At the rev-vdW-DF2 level, interstitial C in the Ru(0001) subsurface (1.7 C atoms/nm², lowest-energy site within 2.15 Å below the surface) (remark: this method missed its lab check on pure metals) shows an energy change on absorbing C from CH4(g) and releasing 2 H2(g) (negative if energetically favourable) of 2.31 eV and a relative energy vs. surface C of 1.18 eV. At the r2SCAN+rVV10 on rescaled rev-vdW-DF2 geometries level, subsurface interstitial B under the Si-terminated C54-TiSi2(111) surface (axes a < b < c, 1.5 B atoms/nm², most stable site up to 2.15 Å deep) (remark: the same calculation in rev-vdW-DF2 missed its lab check on pure metals; the clean surface is partly reconstructed) shows an incorporation energy of B with μ_B = E(BH3) − 3/2 E(H2) (gas-phase molecules, negative when exothermic) of -0.50 eV and a relative energy vs. surface B of 0.11 eV. At the rev-vdW-DF2 level, subsurface B_i in RuAl(100) (Al termination) (B: 1.4 at./nm², strongest-binding site 2.15–4.3 Å deep) (remark: this method missed its lab check on pure metals) shows an incorporation energy of B with μ_B = E(BH3) − 3/2 E(H2) (gas-phase molecules, negative when exothermic) of -0.12 eV and a relative energy vs. surface B of -0.71 eV. According to RPBE on rescaled rev-vdW-DF2 geometries, subsurface interstitial B under the Pt(111) surface (2.1 B atoms/nm², most stable site up to 2.15 Å deep) (remark: the same calculation in rev-vdW-DF2 missed its lab check on pure metals) has an incorporation energy of B with μ_B = E(BH3) − 3/2 E(H2) (gas-phase molecules, negative when exothermic) of -1.91 eV and a relative energy vs. surface B of -0.55 eV. According to BEEF-vdW on rescaled rev-vdW-DF2 geometries, interstitially dissolved Cl in the subsurface region of NiAl(110) terminated by Al and Ni (Cl: 1.4 at./nm², strongest-binding site 2.15–4.3 Å deep) (remark: the same calculation in rev-vdW-DF2 missed its lab check on pure metals) has an E_abs of Cl (gas ref. HCl − 0.5 H2, exothermic negative) of 5.83 eV and a relative energy vs. surface Cl of 6.76 eV. According to rev-vdW-DF2, subsurface interstitial N under the Si-terminated MnP-type RhSi(011) surface (axes b < a < c, 1.3 N atoms/nm², most stable site 2.15 to 4.3 Å deep) (remark: this method missed its lab check on pure metals; a whole plane shifted sideways, so it may depend on the slab's size) has an incorporation energy of N with μ_N = E(NH3) − 3/2 E(H2) (gas-phase molecules, negative when exothermic) of 2.87 eV and a relative energy vs. surface N of 1.39 eV. According to BEEF-vdW on rescaled rev-vdW-DF2 geometries, subsurface H_i in PtSi(011) (Si termination) (axes b < a < c, 1.3 H atoms/nm², most stable site up to 2.37 Å deep) (remark: the same calculation in rev-vdW-DF2 missed its lab check on pure metals; a host atom moved far off its site) has an incorporation energy of H with μ_H = ½ E(H2) (gas-phase molecule, negative if exothermic) of 1.06 eV. According to RPBE on rescaled rev-vdW-DF2 geometries, subsurface C_i in IrSi(011) (Si termination) (axes b < a < c, 1.3 C atoms/nm², most stable site up to 2.15 Å deep) (remark: the same calculation in rev-vdW-DF2 missed its lab check on pure metals; a whole plane shifted sideways, so it may depend on the slab's size) has an energy change on absorbing C from CH4(g) and releasing 2 H2(g) (negative if energetically favourable) of 3.75 eV and a relative energy vs. surface C of 0.71 eV. At the BEEF-vdW on rescaled rev-vdW-DF2 geometries level, subsurface interstitial H under the Si-terminated tetragonal MoSi2(112) surface (1.2 H atoms/nm², most stable site up to 2.15 Å deep) (remark: the same calculation in rev-vdW-DF2 missed its lab check on pure metals) shows an incorporation energy of H with μ_H = ½ E(H2) (gas-phase molecule, negative if exothermic) of 0.89 eV and a relative energy vs. surface H of 1.38 eV. According to rev-vdW-DF2, subsurface F_i in CoSi2(111) (Si termination) (2.0 F atoms/nm², lowest-energy site within 2.58 Å below the surface) (remark: this method missed its lab check on pure metals; the thin clean slab is slightly more stable with its upper planes slid) has an E_abs of F (gas ref. HF − 0.5 H2, exothermic negative) of 2.39 eV and a relative energy vs. surface F of 3.55 eV. According to BEEF-vdW on rescaled rev-vdW-DF2 geometries, interstitial O in the Pd(100) subsurface (O: 1.6 at./nm², strongest-binding site 2.15–4.3 Å deep) (remark: the same calculation in rev-vdW-DF2 missed its lab check on pure metals) has an energy of absorption of oxygen with respect to gaseous H2O minus H2 (negative when exothermic) of 2.81 eV and a relative energy vs. surface O of 1.53 eV. According to BEEF-vdW on rescaled rev-vdW-DF2 geometries, interstitial F in the Mo(110) subsurface (F: 1.8 at./nm², strongest-binding site 2.15–4.3 Å deep) (remark: the same calculation in rev-vdW-DF2 missed its lab check on pure metals) has an E_abs of F (gas ref. HF − 0.5 H2, exothermic negative) of 4.07 eV and a relative energy vs. surface F of 5.36 eV. According to BEEF-vdW on rescaled rev-vdW-DF2 geometries, O absorbed interstitially just under the Al-terminated (001) surface of CuAl2 (θ phase) (1.4 O atoms/nm², lowest-energy site within 2.15 Å below the surface) (remark: the same calculation in rev-vdW-DF2 missed its lab check on pure metals) has an energy of absorption of oxygen with respect to gaseous H2O minus H2 (negative when exothermic) of -1.14 eV and a relative energy vs. surface O of 0.88 eV. According to r2SCAN+rVV10 on rescaled rev-vdW-DF2 geometries, interstitial H in the Cu(100) subsurface (H: 1.7 at./nm², strongest-binding site 2.15–4.3 Å deep) (remark: the same calculation in rev-vdW-DF2 missed its lab check on pure metals) has an incorporation energy of H with μ_H = ½ E(H2) (gas-phase molecule, negative if exothermic) of 0.40 eV and a relative energy vs. surface H of 0.65 eV. At the RPBE on rescaled rev-vdW-DF2 geometries level, interstitial S in the Al(111) subsurface (S: 2.0 at./nm², strongest-binding site 2.15–4.3 Å deep) (remark: the same calculation in rev-vdW-DF2 missed its lab check on pure metals; a host atom moved far off its site) shows an energy of absorption of sulfur with respect to gaseous H2S minus H2 (negative when exothermic) of 1.73 eV and a relative energy vs. surface S of 3.18 eV. According to rev-vdW-DF2, subsurface O_i in NiSi2(111) (Si termination) (2.0 O atoms/nm², lowest-energy site within 2.58 Å below the surface) (remark: this method missed its lab check on pure metals) has an energy of absorption of oxygen with respect to gaseous H2O minus H2 (negative when exothermic) of 0.76 eV and a relative energy vs. surface O of 0.76 eV. At the rev-vdW-DF2 level, subsurface interstitial C under the Ru/Si-terminated CsCl-type RuSi(110) surface (1.4 C atoms/nm², most stable site up to 2.15 Å deep) (remark: this method missed its lab check on pure metals) shows an energy change on absorbing C from CH4(g) and releasing 2 H2(g) (negative if energetically favourable) of 3.11 eV and a relative energy vs. surface C of 0.84 eV. At the rev-vdW-DF2 level, interstitially dissolved H in the subsurface region of CoSi(100) terminated by Co and Si (1.3 H atoms/nm², lowest-energy site within 2.15 Å below the surface) (remark: this method missed its lab check on pure metals; the clean slab may be magnetic) shows an incorporation energy of H with μ_H = ½ E(H2) (gas-phase molecule, negative if exothermic) of 0.61 eV. At the BEEF-vdW on rescaled rev-vdW-DF2 geometries level, interstitial N in the Ta(110) subsurface (1.6 N atoms/nm², lowest-energy site within 2.15 Å below the surface) (remark: the same calculation in rev-vdW-DF2 missed its lab check on pure metals) shows an incorporation energy of N with μ_N = E(NH3) − 3/2 E(H2) (gas-phase molecules, negative when exothermic) of -1.21 eV and a relative energy vs. surface N of 0.73 eV. According to r2SCAN+rVV10 on rescaled rev-vdW-DF2 geometries, interstitially dissolved O in the subsurface region of CoAl(110) terminated by Al and Co (1.5 O atoms/nm², lowest-energy site within 2.15 Å below the surface) (remark: the same calculation in rev-vdW-DF2 missed its lab check on pure metals; the slab may have a lower magnetic state) has an energy of absorption of oxygen with respect to gaseous H2O minus H2 (negative when exothermic) of 1.40 eV and a relative energy vs. surface O of 2.30 eV. At the RPBE on rescaled rev-vdW-DF2 geometries level, interstitially dissolved P in the subsurface region of Al3Sc(111) terminated by Al and Sc (P: 1.1 at./nm², strongest-binding site 2.15–4.3 Å deep) (remark: the same calculation in rev-vdW-DF2 missed its lab check on pure metals; a host atom moved far off its site; metastable, as a structure with a displaced host atom lies over 1 eV lower) shows an incorporation energy of P with μ_P = E(PH3) − 3/2 E(H2) (gas-phase molecules, negative when exothermic) of 1.33 eV and a relative energy vs. surface P of 2.37 eV. At the BEEF-vdW on rescaled rev-vdW-DF2 geometries level, interstitial N in the Ir(111) subsurface (1.7 N atoms/nm², lowest-energy site within 2.15 Å below the surface) (remark: the same calculation in rev-vdW-DF2 missed its lab check on pure metals) shows an incorporation energy of N with μ_N = E(NH3) − 3/2 E(H2) (gas-phase molecules, negative when exothermic) of 2.65 eV and a relative energy vs. surface N of 1.92 eV. At the r2SCAN+rVV10 on rescaled rev-vdW-DF2 geometries level, interstitially dissolved N in the subsurface region of NiSi(111) terminated by Ni and Si (axes b < a < c, 1.3 N atoms/nm², most stable site 2.15 to 4.3 Å deep) (remark: the same calculation in rev-vdW-DF2 missed its lab check on pure metals) shows an incorporation energy of N with μ_N = E(NH3) − 3/2 E(H2) (gas-phase molecules, negative when exothermic) of 2.11 eV and a relative energy vs. surface N of 1.96 eV. At the rev-vdW-DF2 level, subsurface interstitial O under the Al-terminated γ-TiAl(110) surface (indices of the four-atom cell, 1.5 O atoms/nm², most stable site up to 2.15 Å deep) (remark: this method missed its lab check on pure metals) shows an energy of absorption of oxygen with respect to gaseous H2O minus H2 (negative when exothermic) of -1.47 eV and a relative energy vs. surface O of 0.58 eV. According to RPBE on rescaled rev-vdW-DF2 geometries, subsurface interstitial N under the ferromagnetic Co(0001) surface (2.1 N atoms/nm², lowest-energy site within 2.15 Å below the surface) (remark: the same calculation in rev-vdW-DF2 missed its lab check on pure metals) has an incorporation energy of N with μ_N = E(NH3) − 3/2 E(H2) (gas-phase molecules, negative when exothermic) of 1.88 eV and a relative energy vs. surface N of 1.13 eV. According to r2SCAN+rVV10 on rescaled rev-vdW-DF2 geometries, subsurface H_i in TaSi2(10-12) (Si termination) (H: 1.0 at./nm², strongest-binding site 2.15–4.3 Å deep) (remark: the same calculation in rev-vdW-DF2 missed its lab check on pure metals) has an incorporation energy of H with μ_H = ½ E(H2) (gas-phase molecule, negative if exothermic) of 0.67 eV and a relative energy vs. surface H of 1.08 eV. According to BEEF-vdW on rescaled rev-vdW-DF2 geometries, interstitially dissolved O in the subsurface region of IrAl(110) terminated by Al and Ir (2.0 O atoms/nm², lowest-energy site within 2.15 Å below the surface) (remark: the same calculation in rev-vdW-DF2 missed its lab check on pure metals) has an energy of absorption of oxygen with respect to gaseous H2O minus H2 (negative when exothermic) of 3.22 eV and a relative energy vs. surface O of 3.54 eV. At the BEEF-vdW on rescaled rev-vdW-DF2 geometries level, interstitial H in the Nb(110) subsurface (1.6 H atoms/nm², lowest-energy site within 2.15 Å below the surface) (remark: the same calculation in rev-vdW-DF2 missed its lab check on pure metals) shows an incorporation energy of H with μ_H = ½ E(H2) (gas-phase molecule, negative if exothermic) of -0.06 eV and a relative energy vs. surface H of 0.73 eV.